cubic HfSiO$_{4}$ (hafnium silicate) (space group F$\bar{4}$3m, No. 216), (110) slab, 8.7 Å slab | MACE-MPA-0 (machine-learned potential) | γ$_{surf}$: 1.44 J m-2
hexagonal diamond silicon (0001) surface, H-terminated 15.8 Å slab | GGA-PBE | electron affinity: 3.86 eV